1. Ga2CuAu4Sr [R-3m], (10-10) surface plane, film thickness 5.1 Å: HSE (remark: doubtful: it includes the strain energy of another functional's geometry) surface energy per unit area 0.65 J m⁻²
2. Ti2CuAl4 [R3m], (11-20) surface, 4.2 Å film: r²SCAN (remark: doubtful: the cells may differ in a second way, such as a distortion that only some of them made, so their differences needn't come from the stated change) surface energy per unit area 1.42 J m⁻²
3. matlockite-type GdOCl, (1 0 0) surface plane, film thickness 3.9 Å: r²SCAN surface energy per unit area 0.49 J m⁻²
4. HfSiO4 [I41/amd], (110) surface, 7.0 Å film: MACE-MPA-0 (machine-learned potential) surface energy per unit area 1.23 J m⁻²
5. FePdNi4 [C2/m], (100) surface, 3.8 Å film: r²SCAN surface energy per unit area 2.31 J m⁻²
6. SrAu2P [I-4m2], (100) surface, 4.3 Å film: SevenNet-0 (machine-learned potential) surface energy per unit area 0.56 J m⁻²
7. La2MgO4 [Cmce], (1 1 0) surface plane, film thickness 10.0 Å: LAK (remark: doubtful: it includes the strain energy of another functional's geometry) surface energy per unit area 1.46 J m⁻²
8. AgSc6Te2 [P-62m], (10-10) surface plane, film thickness 20.2 Å: GGA-PBEsol surface energy per unit area 1.07 J m⁻²